Simulation summary

orthorhombic lutetium monogermanide in #62 | r²SCAN | net spin moment: 0.00 μB per atom
rhombohedral MnV6O7 in #148 | r2SCAN+U | net spin moment: 0.00 μB per atom
rock-salt zirconium monophosphide | r²SCAN | net spin moment: 0.00 μB per atom
monoclinic KMoN2F4 in #8 | r2SCAN+U | net spin moment: 0.00 μB per atom
triclinic trivanadium heptoxide in #2 | r2SCAN+U (remark: the magnetic order is undecided) | net spin moment: 0.10 μB per atom
hexagonal KBaSb in #194 | BEEF-vdW | net spin moment: 0.00 μB per atom
monoclinic Li2PdCl4 in #12 | r2SCAN+rVV10 | net spin moment: 0.00 μB per atom
tetragonal Zr4RuRh in #97 | r²SCAN | net spin moment: 0.00 μB per atom
orthorhombic KVCl3 in #62 | r2SCAN+U+rVV10 | net spin moment: 0.00 μB per atom
orthorhombic Li3LuF6 in #36 | r²SCAN | net spin moment: 0.00 μB per atom
KNaS in P-43m | r2SCAN+rVV10 | net spin moment: 0.00 μB per atom
orthorhombic Si2SbH7 in #31 | r2SCAN+D4 | net spin moment: 0.00 μB per atom
tetragonal RbHg2F6 in #123 | r²SCAN | net spin moment: 0.00 μB per atom
K2Zn3GaAs4 in C222 | r²SCAN | net spin moment: 0.00 μB per atom
tetragonal RbSbO2F2 in #127 | HSE06 | net spin moment: 0.00 μB per atom
monoclinic V(HF2)F2 in #15 | r²SCAN | net spin moment: 0.33 μB per atom
trigonal Eu3SnI2 in #164 | r2SCAN+rVV10 | net spin moment: 0.00 μB per atom
orthorhombic Ti5Al2B4 in #71 | r²SCAN | net spin moment: 0.00 μB per atom
YFeIrO6 in P312 | r2SCAN+U | net spin moment: 0.00 μB per atom
Li3ScF6 in P-3c1 | PBE0 | net spin moment: 0.00 μB per atom
tetragonal BaYCu2O5 in #123 | r²SCAN | net spin moment: 0.00 μB per atom
orthorhombic CoSiN2 in #33 | r²SCAN | net spin moment: 0.00 μB per atom
Ba2CuO2Br2 in P21/m | r2SCAN+rVV10 (remark: the magnetic order is undecided) | net spin moment: 0.14 μB per atom
monoclinic lithium osmate in #12 | r²SCAN | net spin moment: 0.00 μB per atom